First-principles data

HgLaRbSe3 in Cmcm, No. 63
functional: r2SCAN+rVV10
electron DOS mass mde: 0.27 mₑ
effective DOS Nc (T = 300 K): 3.5e+18 per cm³
splitting between the lowest and second-lowest conduction bands: 0.90 eV
hole effective mass mh*: 1.6 mₑ
hole DOS mass mdh: 2.3 mₑ
effective density of states at the valence band edge at room temperature: 8.6e+19 per cm³

WCaBaF7 in P21/c, No. 14
functional: r2SCAN+U
electron DOS mass mde: 0.55 mₑ
effective DOS Nc (T = 300 K): 1e+19 per cm³
energy separation to the next conduction band of the same spin: 0.83 eV
hole DOS mass mdh: 26 mₑ
effective density of states at the valence band edge at room temperature: 3.3e+21 per cm³
VB1–VB2 splitting in the spin channel of the VBM: 0.00 eV

C16H40Br6Mg4O5 in I-4, No. 82
functional: r2SCAN+rVV10
electron DOS mass mde: 0.89 mₑ
effective DOS Nc (T = 300 K): 2.1e+19 per cm³
splitting between the lowest and second-lowest conduction bands: 0.58 eV
hole effective mass mh*: 2.1 mₑ
hole DOS mass mdh: 9.7 mₑ
effective density of states at the valence band edge at room temperature: 7.6e+20 per cm³

CrBeKS3 in Cmcm, No. 63
functional: DFT-r2SCAN
electron DOS mass mde: 3.9 mₑ
effective DOS Nc (T = 300 K): 1.9e+20 per cm³
energy separation to the next conduction band of the same spin: 0.54 eV
hole effective mass mh*: 1.3 mₑ
hole DOS mass mdh: 3.6 mₑ
effective density of states at the valence band edge at room temperature: 1.7e+20 per cm³

GaPbAg2F8 in P2/m, No. 10
functional: DFT-r2SCAN
electron DOS mass mde: 17 mₑ
effective DOS Nc (T = 300 K): 1.7e+21 per cm³
energy separation to the next conduction band of the same spin: 2.93 eV
hole effective mass mh*: 18 mₑ
hole DOS mass mdh: 13 mₑ
effective density of states at the valence band edge at room temperature: 1.2e+21 per cm³

MnLi2Br6 in R-3, No. 148
functional: r2SCAN+U+rVV10
electron DOS mass mde: 3.7 mₑ
effective DOS Nc (T = 300 K): 1.8e+20 per cm³
energy separation to the next conduction band of the same spin: 0.09 eV
energy distance to the bottom of the conduction band of opposite spin: 2.27 eV
hole effective mass mh*: 1.3 mₑ
hole DOS mass mdh: 1.2 mₑ

Rb2Be3S4 in Ibam
functional: DFT-r2SCAN
electron DOS mass mde: 0.48 mₑ
effective DOS Nc (T = 300 K): 8.5e+18 per cm³
splitting between the lowest and second-lowest conduction bands: 0.68 eV
hole effective mass mh*: 1.9 mₑ
hole DOS mass mdh: 3.5 mₑ
effective density of states at the valence band edge at room temperature: 1.6e+20 per cm³

ScNb3P6O24 in R3, No. 146
functional: DFT-r2SCAN
electron DOS mass mde: 10 mₑ
effective DOS Nc (T = 300 K): 7.9e+20 per cm³
splitting between the lowest and second-lowest conduction bands: 0.00 eV
hole effective mass mh*: 9.2 mₑ
hole DOS mass mdh: 16 mₑ
effective density of states at the valence band edge at room temperature: 1.6e+21 per cm³